First-principles data

- orthorhombic CuIrHf (Cmcm), (010) biaxial strain, ε = +0.8%: DFT-HSE06 volume 16 Å³/atom
- trigonal Tl3ClBr2 (P-3m1): PBEsol+SOC (remark: without LO-TO splitting) highest zone-center phonon frequency 135 cm-1